Simulation summary

crystal  system  method  remark  avg. Sc polar shift ∥ a [Å]  mean Sc polar displacement ⟨ub⟩ [Å]  average c-axis polar displacement of scandium atoms [Å]  ionic polarization P_ion (nominal charges) [μC cm⁻²]
perovskite compound GdScO3  (001) film at +3% biaxial strain, space group Cc, pseudocubic axes a ≤ b  LDA  not checked against measurements  0.144  0.144  0.119  64.3